a-In–Ga–Zn–O with cation ratio In:Ga:Zn = 10:1:1, O atom (bonded to 3 In and 1 Zn; 2.98 Å from the defect) at interstitial H (charge -1; as H on metal; nearest metals Zn at 1.8 Å, In at 2.0 Å, In at 2.1 Å, Zn at 3.2 Å and In at 3.3 Å) by DFT-r2SCAN (remark: not checked against measurements; a learned potential made the glass; usually not the lowest form at this charge; without the cell's charged background, about 0.2 eV higher per unit of positive charge; with the core hole its sign may differ) => initial-state O 1s binding-energy shift (relative to its element's mean in the defect-free film) 0.06 eV, initial-state O 1s binding-energy shift (relative to the same atom without the defect) 0.06 eV
InGaZnO4 in the amorphous phase, O atom (bonded to 1 Ga and 2 Zn; 2.86 Å from the defect) at an O vacancy holding two H (charge +2; as one H on metal and a hydroxyl; the missing O was bonded to 3 In and 1 Zn; nearest metals Zn at 1.7 Å, In at 2.2 Å, In at 2.3 Å, In at 2.5 Å and Zn at 3.0 Å) by DFT-r2SCAN (remark: not checked against measurements; a learned potential made the glass; without the cell's charged background, about 0.2 eV higher per unit of positive charge; with the core hole its sign may differ) => initial-state O 1s binding-energy shift (relative to its element's mean in the defect-free film) 0.31 eV, initial-state O 1s binding-energy shift (relative to the same atom without the defect) -0.11 eV
a-In–Ga–Zn–O with cation ratio In:Ga:Zn = 5:1:6, O atom (neighbours Ga at 1.86 Å (which has 4 O), Zn at 1.96 Å (4 O), In at 2.15 Å (5 O), Zn at 2.29 Å (4 O); 2.83 Å from the defect) at an O vacancy (charge +2; the missing O was bonded to 1 In, 1 Ga and 2 Zn; nearest metals In at 2.2 Å, Zn at 2.6 Å, Zn at 2.8 Å, Ga at 2.9 Å and Zn at 3.0 Å) by DFT-r2SCAN (remark: not checked against measurements; a learned potential made the glass; the structure isn't a minimum in HSE06; without the cell's charged background, about 0.2 eV higher per unit of positive charge; with the core hole its sign may differ) => initial-state O 1s binding-energy shift (relative to its element's mean in the defect-free film) 0.63 eV, initial-state O 1s binding-energy shift (relative to the same atom without the defect) 0.47 eV
Ga2O3 in the amorphous phase, O atom (bonded to 3 Ga; 2.65 Å from the defect) (the 3rd highest in shift of 3 such) at an O vacancy holding two H (charge +2; as one H on metal and a hydroxyl; the missing O was bonded to 3 Ga; nearest metals Ga at 1.8 Å, Ga at 1.9 Å, Ga at 2.4 Å, Ga at 3.1 Å and Ga at 3.5 Å) by DFT-r2SCAN (remark: not checked against measurements; a learned potential made the glass; without the cell's charged background, about 0.2 eV higher per unit of positive charge; with the core hole its sign may differ) => initial-state O 1s binding-energy shift (relative to its element's mean in the defect-free film) -0.45 eV, initial-state O 1s binding-energy shift (relative to the same atom without the defect) 0.00 eV
amorphous In-Ga-Zn oxide (In:Ga:Zn = 4:2:3), O atom (bonded to 2 In and 2 Zn; 2.72 Å from the defect) at interstitial H (charge -1; as a hydroxyl; nearest metals Zn at 2.3 Å, Zn at 2.3 Å, Zn at 2.5 Å, In at 2.7 Å and In at 3.1 Å) by DFT-r2SCAN (remark: not checked against measurements; a learned potential made the glass; it may ionize in a larger cell; metals trap two of the electrons, and in HSE06 such forms are almost never as stable as charge +1; without the cell's charged background, about 0.2 eV higher per unit of positive charge; with the core hole its sign may differ) => initial-state O 1s binding-energy shift (relative to its element's mean in the defect-free film) 0.40 eV, initial-state O 1s binding-energy shift (relative to the same atom without the defect) -0.10 eV
amorphous In-Ga-Zn oxide (In:Ga:Zn = 1:3:2), O atom (bonded to 3 Ga; 3.72 Å from the defect) at an O vacancy holding two H (charge +2; as one H on metal and a hydroxyl; the missing O was bonded to 2 Ga and 1 Zn; nearest metals Ga at 1.7 Å, Zn at 1.9 Å, Ga at 2.5 Å, Ga at 3.1 Å and In at 3.5 Å) by DFT-r2SCAN (remark: not checked against measurements; a learned potential made the glass; without the cell's charged background, about 0.2 eV higher per unit of positive charge; with the core hole its sign may differ) => initial-state O 1s binding-energy shift (relative to its element's mean in the defect-free film) 0.49 eV, initial-state O 1s binding-energy shift (relative to the same atom without the defect) 0.00 eV
a-In–Ga–Zn–O with cation ratio In:Ga:Zn = 2:2:1, O atom (bonded to 3 In; 2.89 Å from the defect) at interstitial H (charge +1; as a hydroxyl; nearest metals Ga at 2.4 Å, In at 2.5 Å, Zn at 2.8 Å, Ga at 2.9 Å and In at 3.4 Å) by DFT-r2SCAN (remark: not checked against measurements; a learned potential made the glass; without the cell's charged background, about 0.2 eV higher per unit of positive charge; with the core hole its sign may differ) => initial-state O 1s binding-energy shift (relative to its element's mean in the defect-free film) -0.53 eV, initial-state O 1s binding-energy shift (relative to the same atom without the defect) 0.10 eV
a-In–Ga–Zn–O with cation ratio In:Ga:Zn = 5:1:3, O atom (bonded to 3 In and 1 Zn; 3.40 Å from the defect) at an O vacancy holding one H (charge -1; as H on metal; the missing O was bonded to 1 Ga and 2 Zn; nearest metals In at 1.6 Å, In at 1.8 Å, Zn at 1.9 Å, Zn at 3.5 Å and In at 3.6 Å) by DFT-r2SCAN (remark: not checked against measurements; a learned potential made the glass; it may ionize in a larger cell; metals trap two of the electrons, and in HSE06 such forms are almost never as stable as charge +1; without the cell's charged background, about 0.2 eV higher per unit of positive charge; with the core hole its sign may differ) => initial-state O 1s binding-energy shift (relative to its element's mean in the defect-free film) 0.16 eV, initial-state O 1s binding-energy shift (relative to the same atom without the defect) -0.05 eV